{"compound": "Al6Ge5", "space_group": "R-3c", "method": "r2SCAN", "thermal pressure at 300 K (a) [MPa/K]": 1.8, "thermal pressure at 300 K (b) [MPa/K]": 1.8, "thermal pressure at 300 K (c) [MPa/K]": 2.0}